Simulation summary

Sc3AlO2 (P63/mmc) by r2SCAN meta-GGA => misfit strain for the best simple symmetry-preserving match to SrTiO₃(111) 0.8 %